Calculated properties

crystal  symmetry  method  result
Cd2Zn3Se3Te2  R3m  Stillinger-Weber (force field)  V/N 26.8 A^3/atom
In$_4$SnO$_8$  C2/m  r2SCAN+D3(BJ)  calculated minimum direct band gap 2.082 eV
TiMoPt$_6$  P4/mmm  HISS  net spin moment 0.29 μ_B/atom
RbNa$_2$CuO$_2$  Pnnm  GGA-PBEsol  ΔH$_f$ -1.10 eV atom⁻¹